Simulation summary

With PW6B95-D3(BJ)//ωB97X-D3(BJ), we obtain for the reactant complex of the gas-phase oxidative addition Pt(CH3)2(cod) + HBr → PtH(CH3)2(cod)Br (singlet; cod: 1,5-cyclooctadiene) (remark: not checked against measurements) an enthalpy at 298 K relative to the separated reactants of -29.8 kJ/mol.
Calculations on the product-side complex on the gas-phase ligand-exchange pathway from AlF3 + Ga(CH3)3 to Al(CH3)F2 + Ga(CH3)2F (total electron spin 0) with r²SCAN-D4//ωB97X-D3(BJ) (remark: not checked against measurements) yield an enthalpy at 298 K relative to the separated reactants of -168.6 kJ/mol.
Calculations on the pre-reactive complex of the abstraction Ga(CH3)3 + CF3 → Ga(CH2)(CH3)2 + CHF3 in the gas phase (doublet spin state) with PW6B95-D3(BJ)//ωB97X-D3(BJ) (remark: not checked against measurements) yield an enthalpy at 298 K relative to the separated reactants of -8.4 kJ/mol.
With PBE0-D3(BJ)//ωB97X-D3(BJ), we obtain for the reactant complex of the gas-phase abstraction Rh(EtCp)(chd) + F → Rh(cyclo[C(CHCH3)CHCHCHCH])(chd) + HF (doublet; chd: 1,3-cyclohexadiene) (remark: not checked against measurements) an enthalpy at 298 K relative to the separated reactants of -232.5 kJ/mol.
With ωB97M-V//ωB97X-D3(BJ), we obtain for the reactant complex of the gas-phase protolysis Ir(cod)Cp + HI → Ir(cod)I + CpH (singlet; cod: 1,5-cyclooctadiene) (remark: not checked against measurements) an enthalpy at 298 K relative to the separated reactants of -26.1 kJ/mol.
With ωB97M-V//ωB97X-D3(BJ), we obtain for the reactant complex of the gas-phase protolysis Nb(N(CH3)2)5 + HCOOH → Nb(N(CH3)2)4(HCOO) + HN(CH3)2 (singlet) (remark: not checked against measurements) an enthalpy at 298 K relative to the separated reactants of -40.7 kJ/mol.
Calculations on the product complex of the gas-phase abstraction Cu(acac)2 + NH2 → Cu(CH3C(O)CHC(CH2)O)(acac) + NH3 (triplet; acac: acetylacetonate) with PW6B95-D3(BJ)//ωB97X-D3(BJ) (remark: not checked against measurements) yield an enthalpy at 298 K relative to the separated reactants of -84.5 kJ/mol.
With PBE0-D3(BJ)//ωB97X-D3(BJ), we obtain for the product complex of the gas-phase abstraction Pt(CH3)3Cp + F → Pt(CH2)(CH3)2Cp + HF (doublet spin state) (remark: not checked against measurements) an enthalpy at 298 K relative to the separated reactants of -181.4 kJ/mol.
Calculations on the reactant-side complex (gas-phase protolysis, W(CH3O)Cl4 + CH3OH → W(CH3O)2Cl3 + HCl) (doublet spin state) with PW6B95-D3(BJ)//ωB97X-D3(BJ) (remark: not checked against measurements; strong spin-orbit coupling is left out) yield an enthalpy at 298 K relative to the separated reactants of -85.7 kJ/mol.
With PBE0-D3(BJ)//ωB97X-D3(BJ), we obtain for the reactant complex of the gas-phase ligand exchange Ni(Me-amd)2 + AlH3 → NiH(Me-amd) + AlH2(Me-amd) (singlet; Me-amd: N,N'-dimethylacetamidinate) (remark: not checked against measurements; spin-contaminated) an enthalpy at 298 K relative to the separated reactants of -144.0 kJ/mol.
With PW6B95-D3(BJ)//ωB97X-D3(BJ), we obtain for the product complex of the gas-phase protolysis InCp + HCl → InCl + CpH (singlet) (remark: not checked against measurements) an enthalpy at 298 K relative to the separated reactants of -57.2 kJ/mol.
Calculations on the product-side complex on the gas-phase ligand-exchange pathway from ZrHF3 + SiH4 to ZrH2F2 + SiH3F (total electron spin 0) with PW6B95-D3(BJ)//ωB97X-D3(BJ) (remark: not checked against measurements) yield an enthalpy at 298 K relative to the separated reactants of 69.8 kJ/mol.
With PW6B95-D3(BJ)//ωB97X-D3(BJ), we obtain for the product-side complex on the gas-phase ligand-exchange pathway from ReF6 + AlCl3 to ReClF5 + AlCl2F (doublet spin state) (remark: not checked against measurements; strong spin-orbit coupling is left out) an enthalpy at 298 K relative to the separated reactants of -81.4 kJ/mol.
With PW6B95-D3(BJ)//ωB97X-D3(BJ) (ωB97X-V for some structures), we obtain for the entrance-channel complex of the gas-phase Ru(CO)3 + SiHCl3 → RuH(SiCl3)(CO)3 oxidative addition (total electron spin 0) (remark: not checked against measurements) an enthalpy at 298 K relative to the separated reactants of -72.2 kJ/mol.
Calculations on the reactant complex of the gas-phase ligand exchange WOF4 + Al(C2H5)3 → WO(C2H5)F3 + Al(C2H5)2F (singlet) with r²SCAN-D4//ωB97X-D3(BJ) (remark: not checked against measurements) yield an enthalpy at 298 K relative to the separated reactants of -41.9 kJ/mol.
With PW6B95-D3(BJ)//ωB97X-D3(BJ), we obtain for the reactant complex of the gas-phase abstraction AlCl3 + GeH3 → AlCl2 + GeH3Cl (doublet) (remark: not checked against measurements) an enthalpy at 298 K relative to the separated reactants of -47.4 kJ/mol.